DFT results

C7H12Cl3NO4 (space group P-1) by r2SCAN+rVV10 => electron effective mass for density of states calculations 4.7 m_e, effective density of states in the conduction band at 300 K 2.5e+20 cm⁻³, energy offset of the second conduction band from the first 0.13 eV, hole effective mass m_p* 12 m_e, m*_DOS,h 9.9 m_e, effective density of states in the valence band at 300 K 7.8e+20 cm⁻³
CdCl6CrLi2 (space group P1) by r2SCAN+U => electron effective mass for density of states calculations 9.9 m_e, effective density of states in the conduction band at 300 K 7.8e+20 cm⁻³, energy difference from the first conduction band to the next with the same spin 1.20 eV, hole effective mass m_p* 16 m_e, m*_DOS,h 12 m_e, effective density of states in the valence band at 300 K 1e+21 cm⁻³